Calculations on Ga on Ge's site next to a vacancy of Ge in diamond-cubic Ge [Fd-3m] (at the measured lattice, charge -1, atom: Ge with 3 Ge at 2.51 Å, 2.0 Å from the defect) with r2SCAN ΔSCF (remark: such values missed their lab check; the ground state's spin is unsure; one k-point can split like atoms by about 0.3 eV) yield a core-level Ge 2p binding-energy shift (relative to the perfect crystal) of -0.94 eV, an initial-state part of the Ge 2p shift (relative to the perfect crystal) of -0.91 eV and a final-state (screening) part of the Ge 2p shift (relative to the perfect crystal) of -0.03 eV. Calculations on a Ge atom (bonded to 2 Si at 2.41 to 2.49 Å and 1 Ge at 2.47 Å; 2.0 Å from the defect's centre; 6.2 Å into the Si0.5Ge0.5 from the interface) at a Ge vacancy (charge -1; spin moment 1 μB; 4.9 Å into the Si0.5Ge0.5 from the interface) in a stack of commensurately grown Si0.5Ge0.5 on the (001) surface of silicon with PBEsol ΔSCF on HSE06 geometries (remark: atoms' shifts narrowly missed their lab check; one small model of the interface; the mean of any spin-split line) yield a core-level Ge 2p binding-energy shift (relative to the same atom without the defect) of -0.72 eV.